{"compound": "MoPd₄", "space_group": "No. 87", "method": "r2SCAN", "electron velocity at the Fermi level [10⁵ m/s]": 3.17}
{"compound": "LaRu", "space_group": "No. 62", "method": "r2SCAN", "electron velocity at the Fermi level [10⁵ m/s]": 2.34}
{"compound": "Pa₂HfIn₄", "space_group": "No. 127", "method": "r2SCAN", "electron velocity at the Fermi level [10⁵ m/s]": 2.52}
{"compound": "Sc₃Cd₄", "space_group": "No. 148", "method": "r2SCAN", "electron velocity at the Fermi level [10⁵ m/s]": 3.30}
{"compound": "Zr₈Ti₂Sb₇", "space_group": "No. 149", "method": "r2SCAN", "electron velocity at the Fermi level [10⁵ m/s]": 2.23}
{"compound": "Ta₆NbAl", "space_group": "No. 25", "method": "r2SCAN", "electron velocity at the Fermi level [10⁵ m/s]": 2.76}